Computed values

At the DFT (PBEsol) level, Zn8SeTe7 (Pmm2) (remark: without LO-TO splitting) shows an ω_max(Γ) of 205 cm-1. According to MACE-MPA-0 (machine-learned potential), SrCaHf2O6 (P4/mmm) (remark: without LO-TO splitting) has an ω_max(Γ) of 825 cm-1. At the DFT (PBEsol) level, Ca2MoO5 (C2) (remark: without LO-TO splitting) shows an ω_max(Γ) of 800 cm-1. According to PET-OMat-S+D3(BJ) (machine-learned potential), diphosphorus trisulfide (Pnma) (remark: without LO-TO splitting) has an ω_max(Γ) of 521 cm-1. According to AM05, MgAsF5 (Immm) (remark: without LO-TO splitting) has an ω_max(Γ) of 754 cm-1. At the SevenNet-l3i5 (machine-learned potential) level, LaLuAl2O6 (P4/mmm) (remark: without LO-TO splitting) shows an ω_max(Γ) of 768 cm-1. At the PET-OMat-S (machine-learned potential) level, ScTi4In5 (P4/mmm) (remark: without LO-TO splitting) shows an ω_max(Γ) of 227 cm-1. According to DFT (r2SCAN), KTl2TaSe4 (I-42m) (remark: without LO-TO splitting) has an ω_max(Γ) of 272 cm-1. At the SevenNet-l3i5 (machine-learned potential) level, Ta2Co3NiSi4 (C222) (remark: without LO-TO splitting) shows an ω_max(Γ) of 560 cm-1. According to SevenNet-0 (machine-learned potential), Sc4C (Cmce) (remark: without LO-TO splitting) has an ω_max(Γ) of 540 cm-1. At the DFT (PBEsol) level, BaAuSn (Pmmm) (remark: without LO-TO splitting) shows an ω_max(Γ) of 153 cm-1. According to SevenNet-l3i5 (machine-learned potential), SrMgYTaO6 (F-43m) (remark: without LO-TO splitting) has an ω_max(Γ) of 847 cm-1. According to PET-OMAD-S (machine-learned potential), B2Sb3N4P (I-4m2) (remark: without LO-TO splitting) has an ω_max(Γ) of 787 cm-1. At the DFT (PBEsol) level, FeAu4Cu3 (Pmmm) (remark: without LO-TO splitting) shows an ω_max(Γ) of 222 cm-1. According to SevenNet-l3i5 (machine-learned potential), LaCuSeSO8 (P3m1) (remark: without LO-TO splitting) has an ω_max(Γ) of 1038 cm-1. At the PET-OMat-S (machine-learned potential) level, MnCu2Pt2Pd4 (Imm2) (remark: without LO-TO splitting) shows an ω_max(Γ) of 215 cm-1. According to PET-OMAD-S+D3(BJ) (machine-learned potential), Cs2HI (P4/mbm) (+0.5% biaxial strain in the (001) plane) (remark: without LO-TO splitting) has an ω_max(Γ) of 651 cm-1. At the PET-MAD-S 1.6 (machine-learned potential) level, Ba2Rh2Zn (C2/c) (remark: without LO-TO splitting) shows an ω_max(Γ) of 194 cm-1. At the DFT (PBEsol) level, Mg2HfZrN4 (P2/m) (remark: without LO-TO splitting) shows an ω_max(Γ) of 647 cm-1. According to PET-OMat-S (machine-learned potential), Ru3Ir2PdNi6 (Pmm2) (remark: without LO-TO splitting) has an ω_max(Γ) of 242 cm-1. According to DFT (r2SCAN), Mg2Ga2Sn3 (P-1) (remark: without LO-TO splitting) has an ω_max(Γ) of 206 cm-1. At the PBEsol+D3(BJ) level, AgBGe4N4 (P-43m) (remark: without LO-TO splitting) shows an ω_max(Γ) of 1071 cm-1. At the PET-OMat-S (machine-learned potential) level, TiCrAs2 (Pmc21) (remark: without LO-TO splitting) shows an ω_max(Γ) of 303 cm-1. At the MACE-MPA-0 (machine-learned potential) level, NiCo6Al (P4/mmm) (remark: without LO-TO splitting) shows an ω_max(Γ) of 310 cm-1. At the PBEsol+D3(BJ) level, Ba2PBr (R-3m) (remark: without LO-TO splitting) shows an ω_max(Γ) of 227 cm-1. According to PET-OMat-S (machine-learned potential), K2SrCd2Te4 (C2/m) (remark: without LO-TO splitting) has an ω_max(Γ) of 158 cm-1. At the MACE-MPA-0 (machine-learned potential) level, Mn2Fe2Pd3 (Imm2) (remark: without LO-TO splitting) shows an ω_max(Γ) of 210 cm-1. At the DFT (r2SCAN) level, GaBPAs (R3m) (under biaxial strain of +2.4% in the (0001) plane) (remark: without LO-TO splitting) shows an ω_max(Γ) of 712 cm-1. According to DFT (PBEsol), Hf2Sn (I4/mmm) (remark: without LO-TO splitting) has an ω_max(Γ) of 154 cm-1. According to DFT (PBEsol), HgMgSe2 (R3m) (at the lattice parameters of HgMgS2) (remark: without LO-TO splitting) has an ω_max(Γ) of 349 cm-1. According to hybrid DFT (HSE06), LaGa2 (P6/mmm) (+1% uniaxial deformation along [1-100]) (remark: without LO-TO splitting) has an ω_max(Γ) of 247 cm-1. According to DFT (PBEsol), Ti5Zn3 (Cmmm) (remark: without LO-TO splitting) has an ω_max(Γ) of 280 cm-1.